Simulation summary

Compound	Space group	System	Functional	Remark	Result
Ge4ScTi	#38	-	DFT-r2SCAN	-	mean density of states in a window of roughly ±0.2 eV centred on E_F 0.318 states/eV per atom
InAu2Sb	R-3m	(11-20) surface, 8.3 Å film	PBEsol+D3	-	mean density of states in a window of roughly ±0.2 eV centred on E_F 0.438 states/eV per atom
Te8TiWZr2	#12	two-dimensional crystal, 2-layer	DFT (LDA)	-	mean density of states in a window of roughly ±0.2 eV centred on E_F 0.625 states/eV per atom
PSeTi	-	film with its surfaces parallel to the (001) planes, slab thickness of about 12 Å, indexed in the ordered cell, Se atoms nearest the surface replaced with Te	DFT-r2SCAN	-	mean density of states in a window of roughly ±0.2 eV centred on E_F 0.303 states/eV per atom
AlC2V4Zn (11-20) surface	#187	thickness t = 4.3 Å	DFT (LDA)	-	mean density of states in a window of roughly ±0.2 eV centred on E_F 0.627 states/eV per atom
CaCu2Si (10-10) surface	#166	thickness t = 7.1 Å	DFT-r2SCAN	-	mean density of states in a window of roughly ±0.2 eV centred on E_F 0.263 states/eV per atom
PdTa5 (100) surface	#65	thickness t = 6.9 Å	DFT-r2SCAN	-	mean density of states in a window of roughly ±0.2 eV centred on E_F 1.177 states/eV per atom
Co2Ni3	#139	-	r²SCAN+rVV10	-	mean density of states in a window of roughly ±0.2 eV centred on E_F 0.779 states/eV per atom; near-E_F spin polarization -62.46 %; largest atomic spin magnetic moment 1.978 μ_B
AlFe2Mo (110) surface	#225	thickness t = 10.2 Å	MGGAC	not the ground state; doubtful	mean density of states in a window of roughly ±0.2 eV centred on E_F 0.766 states/eV per atom; near-E_F spin polarization -11.36 %; largest atomic spin magnetic moment 2.476 μ_B
CuPt2 (001) surface	#63	thickness t = 9.7 Å	DFT-HSE06	-	mean density of states in a window of roughly ±0.2 eV centred on E_F 0.523 states/eV per atom
CoMnSn4	-	film with its surfaces parallel to the (100) planes, ~10 Å thick, outermost Sn replaced by In	DFT-HSE06	-	mean density of states in a window of roughly ±0.2 eV centred on E_F 0.376 states/eV per atom; near-E_F spin polarization -1.20 %; largest atomic spin magnetic moment 4.195 μ_B
CoCu2Sc3 (110) surface	#123	thickness t = 8.9 Å	DFT-r2SCAN	-	mean density of states in a window of roughly ±0.2 eV centred on E_F 0.730 states/eV per atom; near-E_F spin polarization 2.66 %; largest atomic spin magnetic moment 1.382 μ_B
Hf3NbCN2	Imm2	(010) surface, 11.3 Å film	WC	-	mean density of states in a window of roughly ±0.2 eV centred on E_F 0.489 states/eV per atom
AsHgP (11-20) surface	#160	thickness t = 3.5 Å	HISS+SOC	-	mean density of states in a window of roughly ±0.2 eV centred on E_F 0.373 states/eV per atom
C2Ti2V (001) surface	#12	thickness t = 22.1 Å	BEEF-vdW	-	mean density of states in a window of roughly ±0.2 eV centred on E_F 0.685 states/eV per atom
As2SSc3	-	film with its surfaces parallel to the (10-10) planes, roughly 10 Å in thickness, corresponding to a {211} face of the cubic parent	DFT (LDA)	-	mean density of states in a window of roughly ±0.2 eV centred on E_F 0.770 states/eV per atom
In3Rh2	#164	-	WC	-	mean density of states in a window of roughly ±0.2 eV centred on E_F 0.652 states/eV per atom
Mn2Pt5Zn	-	film with its surfaces parallel to the (100) planes, approx. thickness: 8 Å, orientation: {110} (parent cubic basis), substitution: Fe for outermost Mn	DFT-r2SCAN	-	mean density of states in a window of roughly ±0.2 eV centred on E_F 0.534 states/eV per atom; near-E_F spin polarization -17.36 %; largest atomic spin magnetic moment 4.140 μ_B
B2CRh2Y	#139	-	DFT-r2SCAN	-	mean density of states in a window of roughly ±0.2 eV centred on E_F 0.316 states/eV per atom
Cr2RhN	R3m	(11-20) surface, 8.0 Å film	DFT-HSE06	-	mean density of states in a window of roughly ±0.2 eV centred on E_F 0.510 states/eV per atom
Nb2Co7	-	(001) film, about 12 Å thick, with Ni for the outermost Co	DFT-r2SCAN	doubtful	mean density of states in a window of roughly ±0.2 eV centred on E_F 0.923 states/eV per atom; near-E_F spin polarization -23.74 %; largest atomic spin magnetic moment 1.711 μ_B
BaCu2Rh	-	film with its surfaces parallel to the (11-20) planes, thickness t ≈ 8 Å (ordered-cell indices)	DFT-r2SCAN	-	mean density of states in a window of roughly ±0.2 eV centred on E_F 0.503 states/eV per atom
AuV8 (101) surface	#139	thickness t = 11.6 Å	DFT-r2SCAN	-	mean density of states in a window of roughly ±0.2 eV centred on E_F 1.167 states/eV per atom
V7Pt	I4/mmm	(100) surface, 8.4 Å film	DFT-HSE06	-	mean density of states in a window of roughly ±0.2 eV centred on E_F 0.677 states/eV per atom